{"formula": "TaVMoRu", "sg": "P4mm", "case": "+1.5% equibiaxial strain in (100), other strain components zero", "xc": "r2SCAN-L", "electronic DOS in a window of about ±0.2 eV centered on the Fermi energy [states/eV per atom]": 0.439, "⟨v_F⟩ [10⁵ m/s]": 3.496, "E_strain [meV per atom]": 11.44, "average in-plane stress (tensile positive) [GPa]": 8.117}